formula; symmetry; theory; result
intermetallic Ni8Al; #139; PBEsol+DMFT; "maximum dynamically screened moment of a d shell in the paramagnetic state 0.231 μ_B; max. d-shell μ_inst 1.026 μ_B"
Al2Ga5N5P2; #8; PET-MAD-S 1.6 (machine-learned potential); "G_Hill 84.65 GPa; isotropic Young's modulus in the Voigt–Reuss–Hill (VRH) scheme 213.2 GPa; Poisson's ratio (Voigt–Reuss–Hill average) 0.260; theoretical Vickers hardness (H_v, empirical model) 12.78 GPa; longitudinal sound velocity v_l (polycrystalline) 7.387 km s⁻¹; shear sound speed (polycrystalline) 4.210 km s⁻¹"